compound & symmetry & case & functional & result \\
\hline
PtSeS & P3m1 & S(2p) photoemission peak, reference: 2H-TaS2, in space group 194 & r2SCAN & binding energy EB (E_VBM = 0) 161.83 eV; binding energy shift ΔEB 1.02 eV; initial-state CLS 1.27 eV; core-level shift due to final-state effects -0.25 eV \\
SrLaAsSe & R3m & Sr 3d5/2 core level & HSE06 & binding energy EB (E_VBM = 0) 131.45 eV \\
CaBa2S3 & Immm & Ba(3d5/2) photoemission peak & HSE06 & binding energy EB (E_VBM = 0) 774.08 eV \\
GaVO4 & Cmcm & O 1s core level & HSE06 & binding energy EB (E_VBM = 0) 526.74 eV \\
W2Sr3O9 & C2/c & W(4f) photoemission peak, reference: tungsten, in space group 229 & r2SCAN & binding energy EB (E_VBM = 0) 32.96 eV; binding energy shift ΔEB 1.56 eV; initial-state CLS -0.02 eV; core-level shift due to final-state effects 1.58 eV \\
Sr2PtIrO6 & C2/m & O 1s core level, reference: IrO2, in space group 136 & r2SCAN & binding energy EB (E_VBM = 0) 528.71 eV; binding energy shift ΔEB -1.29 eV; initial-state CLS -1.48 eV; core-level shift due to final-state effects 0.19 eV \\
WBi2O6 & Aea2 & W(4f) photoemission peak, reference: tungsten, in space group 229 & r2SCAN & binding energy EB (E_VBM = 0) 33.12 eV; binding energy shift ΔEB 1.72 eV; initial-state CLS 0.37 eV; core-level shift due to final-state effects 1.34 eV \\
BaAg2S2 & P-3m1 & Ba 3d5/2 core level & HSE06 & binding energy EB (E_VBM = 0) 774.80 eV \\